| crystal | symmetry | theory | remark | In₂GaTe₂S₂–Al₂GaTe₂S₂ mixing energy (Pm endmembers as reference) [meV per atom] |
|---|---|---|---|---|
| AlIn₃Ga₂Te₄S₄ | Pm | DFT-PBE | doubtful: the cell and its end members may not have kept one structure | 1.629 |